DFT results

compound; system; functional; remark; In 1s XPS binding energy shift (initial-state approximation) referenced to the mean of all In sites in the defect-free film [eV]; In 1s binding energy shift in the initial-state approximation, relative to the same atom without the defect [eV]
amorphous InGaZnO4; "In atom (bonded to 5 O; 3.42 Å from the defect) at interstitial H (charge -1; as H on metal; nearest metals Zn at 1.7 Å, In at 2.1 Å, Zn at 2.9 Å, Ga at 3.0 Å and In at 3.2 Å)"; r2SCAN; "not checked against measurements; a learned potential made the glass; usually not the lowest form at this charge; includes a lasting rearrangement of the glass; without the cell's charged background, about 0.2 eV higher per unit of positive charge; with the core hole its sign may differ"; -0.18; -0.01